{"compound": "Sn₂PtS₆", "space_group": "P-3m1", "system": "neutral Sn_Pt, 36-atom supercell", "method": "PBE", "calculated width of the largest electronic gap close to E_F [eV]": 0.648, "calculated electronic gap between occupied and empty levels [eV]": 0.648}
{"compound": "hexagonal CdTe", "system": "(11-20) face, slab thickness = 11.5 Å", "method": "LDA", "remark": "doubtful: it includes the strain energy of another functional's geometry", "surface energy γ [J/m²]": 0.3}
{"compound": "ordered Ga₀.₅Al₀.₅As", "space_group": "Pmn2₁", "system": "(100) face, slab thickness = 4.1 Å", "method": "PBE", "conduction band minimum below the vacuum level [eV]": 3.7}
{"compound": "Ta2W2C3N", "space_group": "Fmm2", "method": "PET-MAD-S 1.6 (machine-learned potential)", "formation enthalpy [eV/atom]": -0.5}